DFT results

Within r2SCAN, the (110) surface of ZrHfN2 (space group P4/mmm) (6.8 Å film) is found to have an E_vac − EF of 2.11 eV. Within PBE, the (100) facet of N1 Zr2 (space group P42/mnm) (slab thickness = 13.4 Å) is found to have an E_vac − EF of 3.29 eV.